| Crystal | Space group | System | Theory | Remark | Result |
|---|---|---|---|---|---|
| (Sr, Ge)-codoped w-GaN with Sr on 25% and Ge on 25% of cation sites | - | stress-free, one quasi-random Ga24Sr12Ge12N48 cell | HSE06 | this method missed its lab check | theoretical energy gap (counting any defect levels) 1.40 eV |
| individual Ta atom on the (111) surface of Al | - | unreacted with the surface | RPBE | the same calculation in r2SCAN+rVV10 missed its lab check | single-atom adsorption strength relative to the gas-phase atom (higher = more strongly bound) 4.02 eV |
| InGaZnO₄ in a low-density amorphous state at 5.53 g/cm³ | - | Ga atom (bonded to 4 O; 3.94 Å from the defect) at an O vacancy holding one H (charge +1; as H on metal; the missing O was bonded to 1 Ga and 3 Zn; nearest metals Ga at 1.9 Å, Zn at 2.1 Å, Zn at 2.7 Å, Zn at 3.3 Å and Zn at 3.4 Å) | HSE06 on r²SCAN geometries | such values missed their lab check; a learned potential made the glass | ⁷¹Ga quadrupole coupling constant (C_Q) 18.4 MHz |
| the aqueous cleavage of the In-N bond of In(OH)F(H2O)-NHIn(OH)2(H2O) (a cluster model of InN) by F⁻ | - | 3 further explicit waters, etchant at 1 mol/L, a path on which the metal first binds the new group | ωB97M-V/C-PCM//B3LYP-D4 | this method missed its lab check; the metal has fewer neighbors than in many solids, so may react far more easily than its film; the metal may hold too few waters; ωB97M-V's barriers on metals are below measured ones; forms with a further bridge, which can be much lower, were left out | ΔG‡ at 25 °C (maximum rise in G from the reactants or any prior minimum) 69.9 kJ/mol; decadic logarithm of the Eyring–Polanyi rate per bond in s⁻¹ at 25 °C with etchant at 1 mol dm⁻³ 0.5 |
| 4H-SiC | No. 186 | C–N complex (Cᵢ–Nᵢ), 4H polytype, charge 0, spin 1/2, about C1 symmetry, nucleus: N with 1 C at 1.43 Å and 2 Si at 1.65 to 1.72 Å, part of the defect, 2.22 Å from the atom with the most spin | DD-PBE0 on HSE06 geometries | this charge is never the stable one | ¹⁴N Fermi contact hyperfine constant -0.04 MHz; dipolar hyperfine coupling T of ¹⁴N (A∥ = A_iso + 2T) -0.33 MHz; ∫(ρ↑ − ρ↓) dV over the atom's Voronoi cell 0.013 electrons |
| In-Ga-Zn oxide (amorphous, 1:4:1 metal atomic ratio) | - | Ga atom (bonded to 4 O; 3.82 Å from the defect) at interstitial H (charge -1; as a hydroxyl; nearest metals Ga at 2.4 Å, Zn at 2.5 Å, Zn at 2.5 Å, Ga at 2.8 Å and In at 3.0 Å) | r2SCAN | not checked against measurements; a learned potential made the glass; it may ionize in a larger cell; metals trap two of the electrons, and in HSE06 such forms are almost never as stable as charge +1; without the cell's charged background, about 0.2 eV higher per unit of positive charge; with the core hole its sign may differ | initial-state Ga 1s core-level binding energy shift relative to the Ga average in the defect-free film 0.01 eV; ΔEB(Ga 1s, initial state) with respect to the same site in the defect-free cell 0.03 eV |
| pristine C54-TiSi₂(001) | - | reaction HfCl4 → HfCl3* + Cl* at a full inhibitor layer of (dimethylamino)trimethylsilane (bound by SiMe3(NMe2) → SiC3H9* + C2H6N*; 1.3 per nm²), 1.57 nm² cell | optB88-vdW//r²SCAN+rVV10 | not checked against measurements; the inhibitors move aside, over an unknown barrier; the slab has a lower form | reaction energy with the products still adsorbed, referenced to the separated reactants -2.47 eV |
| amorphous HfO2 with 6.7 OH per nm² | - | tetrakis(dimethylamido)hafnium adsorbed on a full inhibitor layer of bis(dimethylamino)dimethylsilane (bound by SiMe2(NMe2)2 + H* → SiC4H12N* + C2H7N; 1.7 per nm²), 1.19 nm² cell | rev-vdW-DF2//r²SCAN+rVV10 | not checked against measurements; one patch of a glass that a learned potential made | molecular ΔE_ads (negative for binding) -0.74 eV |
| amorphous Si₃N₄ with 4.3 NH₂ and 4.3 NH per 100 Å² of surface | - | reaction FC6H4NH2 → C6H5FN* + H* (by N-H scission, opening one of the surface's Si-N bonds), 1.16 nm² cell, gas at 10 Pa | transition-state theory on ωB97M-V//r²SCAN+rVV10 | r2SCAN+rVV10 missed its lab check on sticking probabilities; a lower path may exist; its edge-sharing tetrahedra may be unusually reactive; one patch of a glass that a learned potential made; the slab has a lower form | common logarithm of the rate coefficient for the reverse process (per second) at 250 °C -1.0 |
| OH-terminated a-MoO₃ (4.1 OH/nm²) as a model for molybdenum native oxide | - | reaction O-H* + Mo(NtBu)2(NMe2)2 → O-Mo(NtBu)(NHtBu)(NMe2)2* (Mo(NtBu)2(NMe2)2 = bis(tert-butylimido)bis(dimethylamido)molybdenum), 1.46 nm² cell, gas at 10 Pa | transition-state theory on HSE06-D3(BJ)//r²SCAN+rVV10 | r2SCAN+rVV10 missed its lab check on sticking probabilities; a lower path may exist; an electron probably moves on adsorption; one patch of a glass that a learned potential made; the adsorbed molecule is an ion; the product can fall back, so it assumes a further step that takes 1 s; with estimated vibrations | log10 of net reaction events per site per second at 150 °C, disregarding competing reactions -1.3; log10 of net reaction events per site per second at 250 °C, disregarding competing reactions -2.1; log10 of net reaction events per site per second at 350 °C, disregarding competing reactions -4.6; log10 of net reaction events per site per second at 450 °C, disregarding competing reactions -6.7 |
| gaseous Zr(OEt) | - | name: ethoxozirconium | ωB97X-D3(BJ) | - | ZPVE 1.914 eV |
| (101) face of alpha-cristobalite SiO₂ carrying 4.9 hydroxyls per square nanometre as single silanols | - | O atom (in Cl3HHfLaO2; bonded to Hf and La) of the adsorbed product of the step La-O-H* + HfCl4 → La-O-HfCl3* + HCl (earlier: LaCp3 binds at O-H and loses Cp as CpH, then H2O replaces the grafted group's Cp with OH, releasing CpH (twice)), coverage 0.61 per nm² | r²SCAN ΔSCF on r²SCAN+rVV10 geometries | not checked against measurements; the product may have lower forms | O 1s CLS relative to O coordinated to 2 H in an isolated H₂O molecule -4.48 eV; initial-state term of ΔEB(O 1s) relative to O attached to 2 H in H₂O gas -0.65 eV; final-state effect on the O 1s core-electron binding energy shift from O bonded to 2 H in gaseous H₂O -3.83 eV |
| adsorbed C₂H₅ on Al/Rh-terminated RhAl(110) | - | - | r²SCAN+rVV10//rev-vdW-DF2 | the same calculation in rev-vdW-DF2 missed its lab check | formation energy (reference species: CH₄(g), H₂(g)) 1.39 eV |
| gas-phase dissociative electron attachment e⁻ + IrCp(CO)(NH3) → IrCp(CO)⁻ + NH3 | - | - | PBE0-D3(BJ)//ωB97X-D3(BJ) | not checked against measurements | thermochemical threshold at 0 K -0.03 eV |
| Si | - | Au–F complex (Au_Si–Fᵢ), charge 0, spin 1, about Cs symmetry, nucleus: Si with 4 Si at 2.36 Å, 3.71 Å from the atom with the most spin, mean of 4 alike | HSE06 | the ground state is unsure; the isotropic part lacks core polarization | ²⁹Si isotropic hf coupling (Axx + Ayy + Azz)/3 -8.82 MHz; anisotropic HF interaction constant b for ²⁹Si (defined by A∥ = a + 2b) -1.43 MHz |
| In-Ga-Zn oxide (amorphous, 1:1:4 metal atomic ratio) | - | O atom (neighbours Ga at 1.84 Å (which has 3 O), Zn at 1.96 Å (4 O), Zn at 1.97 Å (4 O), Zn at 2.16 Å (4 O); 2.79 Å from the defect) at an O vacancy (charge +1; the missing O was bonded to 2 Ga and 2 Zn; nearest metals Ga at 1.8 Å, Ga at 1.9 Å, Zn at 2.5 Å, Zn at 2.7 Å and Zn at 3.3 Å) | r2SCAN | not checked against measurements; a learned potential made the glass; it may ionize in a larger cell; this form is never the stable one in HSE06 | A_iso(¹⁷O) -52.8 MHz; ¹⁷O hyperfine tensor eigenvalue closest to zero -43.0 MHz; principal ¹⁷O HFCC (middle in magnitude) -43.1 MHz; ¹⁷O hyperfine principal value (largest in magnitude) -72.2 MHz |
| B-Ta₂O₅ | - | Al-on-Ta substitution | r2SCAN | - | net atomic charge of Al from Bader analysis, defect charge state 0 2.61 e; net atomic charge of Al from Bader analysis, defect charge state -1 2.61 e; net atomic charge of Al from Bader analysis, defect charge state -2 2.61 e |
| β-Ga₂O₃ | - | Co-on-Ga substitution, octahedral Ga site, neutral, 1e20 defects/cm³ | r²SCAN + T-matrix and Boltzmann transport | this method missed its lab check; the longest shear waves are probably too slow | mode-averaged phonon scattering rate at 1 THz due solely to defect-induced mass disorder 0.0019 ns⁻¹ |
| Si dangling bond (backed by three N) with added S near the interface of SiO2 on Si3N4 | - | 2.0 Å into the amorphous Si3N4 from interface 1 | r2SCAN | one site in one model; shallow levels aren't counted; a lower structure may be missing; the passivant also bonds to other atoms | stable charge state at the VBM of amorphous Si₃N₄ 1 e; equilibrium defect charge in the n-type limit, EF = EC of amorphous Si₃N₄ -1 e |
| Σ75 (7-51)[11-2] symmetric tilt grain boundary in CsCl-type NiAl | - | - | r2SCAN | not checked against measurements; the cut leaves faces that lie above the crystal's plain ones; may depend on the cell's size | work of separation of the interface 2.93 J/m^2 |
| dissociation of adsorbed C₂H₆ into C₂H₅* and H* on Si-terminated CoSi₂(111) | - | - | harmonic transition-state theory on RPBE//rev-vdW-DF2 | - | log10 of the reverse rate constant in s⁻¹ at 300 °C, per site at unit coverages 2.0; log10 of the reaction probability per gas-surface collision at 300 °C -15.6 |
| amorphous In-Ga-Zn oxide (In:Ga:Zn = 3:1:2) | - | O atom (bonded to 3 In and 1 Zn at 1.90 to 2.35 Å), defect-free, quenched sample 3 | r²SCAN with semicore states | such values missed their lab check; a learned potential made the glass | ¹⁷O NMR quadrupolar coupling parameter C_Q 1.87 MHz |
| isolated neutral Co–Ta diatomic system | - | lowest electronic state found | scalar-relativistic r²SCAN | - | E(next) − E(lowest) for the electron configurations found at R = 0.9 Å 0.59 eV; E(next) − E(lowest) for the electron configurations found at R = 1 Å 0.43 eV; E(next) − E(lowest) for the electron configurations found at R = 1.1 Å 0.18 eV; E(next) − E(lowest) for the electron configurations found at R = 1.3 Å 0.15 eV; E(next) − E(lowest) for the electron configurations found at R = 1.4 Å 0.16 eV; E(next) − E(lowest) for the electron configurations found at R = 1.5 Å 0.17 eV |
| H₂S on the 0.25 ML fcc-O (2×2) precovered Ir(111) surface | - | coverage 0.98 per nm², intact | r²SCAN+rVV10 | - | Bader net charge on the adsorbed molecule or its fragments 0.26 e; ΔΦ_ads -0.71 eV |
| W | No. 229 | unsupported 0.67-nm-thick nanosheet with (110) faces, made, 3 atomic layers, with 7 N atoms/nm² adsorbed in an ordered layer on the top face, 300 K, current along [001] | PBEsol + non-self-consistent spin-orbit coupling on rescaled r²SCAN geometries | not checked against measurements | ballistic conductance per unit width at E − EF = -0.2 eV 7.79 G₀/nm; ballistic conductance per unit width at E − EF = -0.1 eV 8.25 G₀/nm; ballistic conductance per unit width at E − EF = +0.1 eV 7.07 G₀/nm; ballistic conductance per unit width at E − EF = +0.2 eV 6.76 G₀/nm |
| gas-phase dissociative ionization e⁻ + SnCl4(NMe3) → SnCl4⁺ + NMe3 + 2 e⁻ | - | - | PBE0-D3(BJ)//ωB97X-D3(BJ) | not checked against measurements | thermochemical threshold at 0 K 11.85 eV |
| clean Ru(0001) | - | reaction HfCl4 → HfCl3* + Cl* at a full inhibitor layer of hexanethiol (bound by HexSH → C6H13S* + ½ H2; 5.7 per nm²), less one molecule per cell,, 1.57 nm² cell, gas at 10 Pa | transition-state theory on optB88-vdW//r²SCAN+rVV10 | not checked against measurements; from a constrained structure, not a true saddle; the inhibitors move aside, over an unknown barrier; the top may be a constrained point on the way into the layer; with estimated vibrations | base-10 logarithm of the unimolecular rate constant from the adsorbed state in s⁻¹ at 250 °C 0.6 |
| Y in place of Hf paired with a vacancy of O at the 180° domain wall on (110) in polar orthorhombic (Pca21) HfO2 | - | with the tetragonal pattern reversed and the polar layers in register, charge +1, defect at (0, 0, 0) and (0.25, -0.25, 0.25) of the non-polar parent's cell, 3-fold O site, one defect per 73 Å² of wall, wall moving with oxygen crossing the cation plane | r²SCAN+rVV10 | not checked against measurements; depends on the cell's width | clean-wall barrier for an equal wall area 0.264 eV |
| monoclinic ZrO2 | P21/c | Ru on Zr's site, net spin 1 μB at charge -1 and 0 μB at charge -2 | DD-r²SCAN | such barriers missed their lab check, and real ones can be far lower | Eb,n (classical, CC diagram, q = -1 before capture) 0.17 eV; Marcus barrier for conduction-band electron capture by the -1 charge state 0.12 eV |
| near-interfacial O vacancy with incorporated hydrogen and fluorine in the all-amorphous SiO₂/InGaZnO₄ heterostructure (model no. 2) | - | 3.2 Å into the amorphous InGaZnO4 from interface 1 | HSE06 | one site in one model; not checked against measurements | binding energy (positive if bound) relative to a free H atom and a free F atom (Fermi level at the CBM of amorphous InGaZnO4) 7.39 eV |
| gas-phase dissociative electron attachment e⁻ + Zr(NH2)2(NMe2)2 → Zr(NH2)2(NMe2) + NMe2⁻ | - | - | B2GP-PLYP-D3(BJ)//ωB97X-D3(BJ) | not checked against measurements | thermochemical threshold at 0 K 3.35 eV |
| Pt | No. 225 | Nb_Pt at the (111) intrinsic stacking fault | r2SCAN | - | net atomic charge of Nb from Bader analysis, site nearest the fault plane 1.78 e; distance between niobium and its closest atom, for Nb on the site nearest the fault plane 2.762 angstrom; Bader charge on Nb in the bulk-like region far from the fault 1.78 e; Nb nearest-neighbour distance far from the fault plane 2.753 angstrom; relaxation volume far from the fault 1.5 Å^3 |